Simulation summary

crystal, symmetry, case, method, surface energy [J m⁻²]
C3HfTa2, Immm, (010) face, DFT (r2SCAN), 1.8
LiCa2FeN2, P42/mnm, (101) surface, DFT (r2SCAN), 1.0